Simulation summary

| compound | space group | functional | RI | birefringence δ |
|---|---|---|---|---|
| NaO6Si2Tb | P-1 | r²SCAN, of the electrons alone, at long wavelengths | 1.609 | 0.024 |